DFT results

HfTa3 (space group Cmmm), (010) surface, 4.7 Å film by GGA-PBE (remark: doubtful: it includes the strain energy of another functional's geometry) => γ_surf 2.11 J/m^2
AlInSn2Sr2 (space group P6_3mc) by LAK (remark: doubtful: it includes the strain energy of another functional's geometry) => ΔE_mix vs. P63/mmc SrInSn and P63/mmc SrAlSn 13.12 meV per atom
B2 nickel monoaluminide(110) slab (space group Pm-3m), 6.0 Å film by LDA => average nearest-neighbor distance ⟨d_NN⟩ 2.412 Å, film thickness (nucleus to nucleus) 4.173 Å, minimum nearest-neighbour distance 2.361 Å
CaO2Zn(11-20) slab (space group R-3m), 6.4 Å film by BLYP+D3 => ionization potential 3.50 eV
rutile SnO2 (space group P42/mnm), (001) surface, 4.8 Å film by GGA-PBEsol => ionization potential 6.25 eV [measured: SnO2 (P42/mnm): ionisation energy 8.6 eV]
AgGaO2 (space group P3m1), neutral Ga-on-Ag antisite, 36-atom cell, from the pure elements by LDA => ΔE_f -3.10 eV
rhombohedral bismuth(0001) slab, 11.6 Å film by LDA => vacuum work function 4.50 eV [measured: Bi (α-As type, R-3m): work function 4.3 eV]
vacancy-ordered double perovskite cesium hexachlorostannate (space group Fm-3m), neutral Cl-site vacancy (V_Cl), 36-atom cell by GGA-PBEsol => mean outward displacement of first-shell atoms from the defect site 0.031 Å, max. displacement of host atoms 0.153 Å
Ge2Si9Sn (space group Cm) by GGA-PBEsol => bulk modulus K 83 GPa
IrMn3(10-10) slab (space group P6_3/mmc), 8.9 Å film by GGA-PBE (remark: doubtful) => γ_surf 2.75 J/m^2
IrO2 (iridium oxide) (space group P4_2/mnm), (100) surface, 4.5 Å film by r2SCAN+D3(BJ) => vacuum work function 6.03 eV
cubic barium zirconate, Bi substituting for Zr (Bi_Zr), 1 in 8 by GGA-PBE (remark: doubtful) => net μ_spin per cell 0.407 μ_B, maximum local spin moment 0.080 μ_B